Calculated properties

Task: estimate the r2SCAN+rVV10 result for the etch step (*O)3Si(CH3) + H2O(g) → (*O)2Si(CH3)(OH) + *OH (H2O breaking the Si-O back bond) on OH-terminated SiO2(101) (α-cristobalite, single silanols, 4.9 OH nm⁻²) (1.63 nm² slab model).
Answer: length of the new Si-O bond in the product 1.67 Å and length of the new O-H bond in the product 0.97 Å